Computed values

According to DFT-PBEsol, the Si_P defect (site 4 of 5) in In6P5Sb (P1) (sublattice concentration 1/15) has a substitution energy of 1.4 eV.
According to PET-OMat-S (machine-learned potential), the Mn_Ti defect (site 3 of 3) in Al5Co4Ti3 (Pm) (sublattice concentration 1/6) has a substitution energy of 0.9 eV.
At the PW91 level, Cd substituting for Ga in Cu2InGaSe4 (I-4) (1 in 4) shows a substitution energy of 0.5 eV.
At the DFT-PBE level, the Cl_O defect in O2Zr (P42/nmc) (sublattice concentration 1/16) (remark: doubtful: it includes the strain energy of another functional's geometry) shows a substitution energy of 6.1 eV.
According to DFT (LDA), the Br_Te defect (site 2 of 4) in Sb2SeTe2 (P1) (sublattice concentration 1/12) (remark: doubtful: it includes the strain energy of another functional's geometry) has a substitution energy of -0.6 eV.
According to MACE-MPA-0 (machine-learned potential), the Pb_In defect (site 2 of 2) in GaIn2P3 (P3m1) (sublattice concentration 1/8) has a substitution energy of 1.3 eV.
At the vdW-DF2 level, the Sb_Se defect (site 2 of 3) in ordered HfSe1.5Te0.5 (P3m1) (sublattice concentration 1/12) (remark: doubtful: it includes the strain energy of another functional's geometry) shows a substitution energy of 2.8 eV.
According to PET-OMat-S (machine-learned potential), the Ga_Si defect (site 2 of 2) in ordered Ge0.25Si0.75O2 (Cmmm) (sublattice concentration 1/6) has a substitution energy of 4.4 eV.